Calculated properties

According to HSE06, MgScZr2C in P4/mmm has a computed electronic band gap of 0.00 eV.
At the evGW@r2SCAN level, Ge2Zn3O5 in Cm shows a computed minimum direct energy gap of 4.101 eV.
According to r2SCAN, Mg3Hf4Zr2 in P-1 has a longitudinal sound speed in the polycrystalline material of 4.335 km s⁻¹, a transverse acoustic velocity v_T in polycrystalline form of 2.569 km s⁻¹ and a θ_D from the mean sound velocity of 298.4 K.
According to PET-OMAD-S (machine-learned potential), Ru2IrAg in Pmmm has a G_Hill of 118.7 GPa, an E_Hill of 303.6 GPa, an isotropic Poisson ratio (VRH) of 0.279, a longitudinal sound speed in the polycrystalline material of 5.154 km s⁻¹, a transverse acoustic velocity v_T in polycrystalline form of 2.852 km s⁻¹ and a θ_D from the mean sound velocity of 389.8 K.
At the PBEsol level, NaLi3B2F10 in C2/m (+1% biaxial strain in the (001) plane) shows a volume of 11.1 A^3/atom.
According to HSE06+BSE, CaSiTeO6 in P-6c2 (ε = +4.5% along [0001], all other strain components zero) has an E_b (lowest direct exciton) of 1.170 eV, an energy of the first bright exciton of 4.618 eV and a real part of the complex refractive index at 589 nm with excitonic effects of 1.884.
According to LAK, Mo6SiAs in Pm-3 has a computed electronic band gap of 0.00 eV.
According to BEEF-vdW, Ba4O3 in P-43m (remark: doubtful: the gap is so narrow that the bands may be inverted) has a m_h* (harmonic average over directions) of 0.456 mₑ.